Simulation summary

| crystal | symmetry | case | method | remark | E_f [eV] |
|---|---|---|---|---|---|
| SnGe4Si7 | P1 | neutral silicon self-interstitial (Si_i), relative to the pure elements, supercell of 24 atoms | r²SCAN+SOC | doubtful: it includes the strain energy of another functional's geometry | 3.96 |
| ordered Mg0.25Zn0.75Te | P-43m | neutral hydrogen at an interstitial site (H_i), relative to the pure elements, supercell of 32 atoms | MACE-MPA-0 (machine-learned potential) | - | 1.25 |
| antifluorite K2Te | - | neutral tellurium monovacancy (V_Te), K-rich limit, 24-atom supercell | DFT-r2SCAN | - | 0.60 |
| InAlAsSb | P3m1 | neutral antimony monovacancy (V_Sb), relative to the pure elements, supercell of 36 atoms | DFT-PBE | doubtful: it includes the strain energy of another functional's geometry | 2.79 |
| GeSiC | P3m1 | neutral carbon antisite on the germanium site (C_Ge) (next to 4 C), relative to the pure elements, supercell of 24 atoms | DFT-PBEsol | doubtful | 2.99 |
| ordered Sn0.25Si0.25Ge0.5 | R3m | neutral germanium antisite on the silicon site (Ge_Si) (site 1 of 2), relative to the pure elements, supercell of 32 atoms | DFT-PBEsol | doubtful: it includes the strain energy of another functional's geometry | -0.07 |
| BaPbTi2O6 | Pmm2 | neutral oxygen self-interstitial (O_i), relative to the pure elements, supercell of 30 atoms | DFT-PBEsol | - | 1.45 |
| TaWMo2S8 | P3m1 | neutral tantalum antisite on the molybdenum site (Ta_Mo) (site 1 of 2), relative to the pure elements, supercell of 36 atoms | DFT (LDA) | doubtful: it includes the strain energy of another functional's geometry | -0.59 |
| ordered In0.5Ga0.5P | P3m1 | neutral phosphorus monovacancy (V_P) (site 1 of 6), relative to the pure elements, supercell of 36 atoms | PW91 | doubtful: it includes the strain energy of another functional's geometry | 2.22 |
| 1T-TiSe2 | - | neutral selenium monovacancy (V_Se), Ti-rich limit, 27-atom supercell | PBE+D3(BJ) | - | 0.73 |
| Si2SnGe | Pmm2 | neutral H interstitial, 24-atom cell, from the pure elements | DFT-r2SCAN | - | 1.24 |
| RuNi2Si6 | Immm | neutral silicon antisite on the nickel site (Si_Ni), relative to the pure elements, supercell of 36 atoms | DFT-PBEsol | - | 2.38 |